Calculations on the (1 1 0) facet of orthorhombic NiRhCuAl intermetallic (Pmm2) (film thickness 4.3 Å) with r2SCAN (remark: doubtful: it includes the strain energy of another functional's geometry) yield a surface energy of 1.54 J m⁻².
With LDA, we obtain for the (10-10) facet of hexagonal hafnium nitride (HfN) (P6_3/mmc) (film thickness 8.1 Å) a surface energy of 2.77 J m⁻².
Calculations on the (0 0 1) facet of tetragonal titanium vanadium nitride (Ti2VN3) (I4/mmm) (film thickness 12.5 Å) with PBEsol yield a surface energy of 1.19 J m⁻².
Calculations on the (1 0 0) facet of monoclinic GaPb2Sn2 intermetallic (P2/c) (film thickness 18.3 Å) with LDA (remark: doubtful: it includes the strain energy of another functional's geometry) yield a surface energy of 0.54 J m⁻².
Calculations on the (10-10) facet of trigonal Br1 I2 K3 (P-3m1) (film thickness 8.6 Å) with PET-OMat-S (machine-learned potential) yield a surface energy of 0.20 J m⁻².
Calculations on the (1 0 0) facet of orthorhombic Ag3 P1 S4 (Pmn2_1) (film thickness 15.1 Å) with MACE-MPA-0 (machine-learned potential) yield a surface energy of 0.24 J m⁻².
Calculations on the (1 0 0) facet of tetragonal indium telluride (In2Te5) (I4/m) (film thickness 12.0 Å) with PBE (remark: doubtful: it includes the strain energy of another functional's geometry) yield a surface energy of 0.14 J m⁻².
Calculations on the (0001) facet of rhombohedral scandium indium oxide (ScInO3) (R-3) (film thickness 14.3 Å) with PBEsol yield a surface energy of 1.24 J m⁻².
When HfC (phase not stated) is measured, the mean surface energy is 1.825 J/m² (1773 K, multiphase equilibrium). With WC, we obtain for the (0 0 1) facet of rock-salt HfC (Fm-3m) (film thickness 4.7 Å) (remark: doubtful: it includes the strain energy of another functional's geometry) a surface energy of 2.06 J m⁻².
Calculations on the (0 0 1) facet of orthorhombic titanium vanadium nitride (Ti4VN5) (Immm) (film thickness 7.4 Å) with PET-MAD-S 1.6 (machine-learned potential) yield a surface energy of 3.03 J m⁻².
Calculations on the (10-10) facet of δ′-NbN (P6_3/mmc) (film thickness 10.2 Å) with LDA yield a surface energy of 2.79 J m⁻².
With PET-OMAD-S (machine-learned potential), we obtain for the (11-20) surface of Li5Mg (P-6m2) (9.2 Å film) a surface energy of 0.52 J m⁻².